Simulation summary

[r2SCAN meta-GGA] PdTiZr (space group Amm2): magnetization M = 0.1 μ_B/atom
[r2SCAN+U+rVV10] CrSbBr6 (space group C2): magnetization M = 0.0 μ_B/atom
[r2SCAN+U] MnO₆SnSr₂ (space group Fm3̄m): magnetization M = 0.0 μ_B/atom
[r2SCAN meta-GGA] AlNi₂V (space group P4/mmm): magnetization M = 0.6 μ_B/atom